DFT results

crystal	case	theory	remark	As 3d5/2 BE (vs. E_vac of the adsorbate-free surface, one-point calibration to experiment) [eV]
pristine In0.5Ga0.5As (110) facet	surface As atom (bonded to 2 Ga and In, and to F of the adsorbate; 0.7 Å below the adsorbate-free surface's top heavy atom) beside reacted SF6 (split into F3S (with no bond to the surface), F (on In), F (on As) and F (on Ga)), areal coverage of 0.69 per square nanometer	HSE06 ΔSCF on r2SCAN+rVV10 geometries	its lab check passed, but had no case like this; the alloy is an ordered stand-in; its calibration, in a metal, may not carry over; other products may be lower	46.96